Calculated properties

compound  system  method  remark  result
amorphous In-Ga-Zn oxide (In:Ga:Zn = 1:2:1)  Ga atom (bonded to 4 O; 2.95 Å from the defect) at interstitial H (charge +1; as a hydroxyl; nearest metals Ga at 2.5 Å, In at 2.7 Å, Zn at 2.7 Å, In at 2.9 Å and Ga at 2.9 Å)  r2SCAN meta-GGA  such values missed their lab check; a learned potential made the glass  ⁷¹Ga QCC (C_Q) 13.6 MHz; η (EFG) 0.26
amorphous In-Ga-Zn oxide (In:Ga:Zn = 1:3:2)  Ga atom (bonded to 4 O; 3.58 Å from the defect) at an O vacancy holding two H (charge +2; as one H on metal and a hydroxyl; the missing O was bonded to 2 Ga and 1 Zn; nearest metals Ga at 1.7 Å, Zn at 1.9 Å, Ga at 2.5 Å, Ga at 3.1 Å and In at 3.5 Å)  r2SCAN meta-GGA  such values missed their lab check; a learned potential made the glass  ⁷¹Ga QCC (C_Q) 17.1 MHz; η (EFG) 0.50
a-InGaZnO$_{4}$ (cooling rate 3 K/ps)  Ga atom (bonded to 4 O; 2.95 Å from the defect) at an O vacancy holding two H (charge +2; as one H on metal and a hydroxyl; the missing O was bonded to 2 In and 1 Zn; nearest metals In at 2.1 Å, Zn at 2.1 Å, In at 2.2 Å, Ga at 2.9 Å and Zn at 3.4 Å)  HSE06 on r²SCAN geometries  such values missed their lab check; a learned potential made the glass  ⁷¹Ga QCC (C_Q) 17.3 MHz
amorphous indium-gallium oxide (1:1 In:Ga)  Ga atom (neighbours O at 1.81, 1.87, 1.99 and 2.08 Å; H at 1.59 Å; nearest metal Ga at 3.04 Å; 1.58 Å from the defect) at an O vacancy holding one H (charge -1; as H on metal; the missing O was bonded to 3 In and 1 Ga; nearest metals Ga at 1.7 Å, In at 1.8 Å, In at 2.5 Å, Ga at 3.6 Å and Ga at 3.7 Å)  r2SCAN meta-GGA  such values missed their lab check; a learned potential made the glass; metals trap two of the electrons, and in HSE06 such forms are almost never as stable as charge +1; the sign means little, as η is near 1  ⁷¹Ga QCC (C_Q) 15.5 MHz; η (EFG) 0.92
amorphous gallium-zinc oxide (1:2 Ga:Zn)  Ga atom (bonded to 4 O; 3.12 Å from the defect) at an O vacancy (charge +2; the missing O was bonded to 1 Ga and 2 Zn; nearest metals Zn at 2.5 Å, Zn at 2.5 Å, Ga at 2.9 Å, Ga at 3.1 Å and Ga at 3.4 Å)  LAK on r²SCAN geometries  such values missed their lab check; a learned potential made the glass; includes a lasting rearrangement of the glass  ⁷¹Ga QCC (C_Q) 24.5 MHz
amorphous In-Ga-Zn oxide (In:Ga:Zn = 1:3:6)  Ga atom (bonded to 4 O at 1.83 to 1.89 Å), defect-free, quenched sample 3  HSE06 on r²SCAN geometries  such values missed their lab check; a learned potential made the glass  ⁷¹Ga QCC (C_Q) 16.6 MHz
amorphous gallium-zinc oxide (1:1 Ga:Zn)  Ga atom (bonded to 4 O at 1.83 to 1.87 Å) (the lower in coupling of 2 such), defect-free, quenched sample 1  LAK on r²SCAN geometries  such values missed their lab check; a learned potential made the glass  ⁷¹Ga QCC (C_Q) -14.0 MHz
amorphous In-Ga-Zn-O (In:Ga:Zn = 4:2:3)  Ga atom (bonded to 5 O; 3.56 Å from the defect) at interstitial H (charge -1; as H on metal; nearest metals Zn at 1.6 Å, Zn at 2.0 Å, Ga at 2.5 Å, In at 3.2 Å and In at 3.2 Å)  r2SCAN meta-GGA  such values missed their lab check; a learned potential made the glass; usually not the lowest form at this charge; the sign means little, as η is near 1  ⁷¹Ga QCC (C_Q) -6.0 MHz; η (EFG) 0.96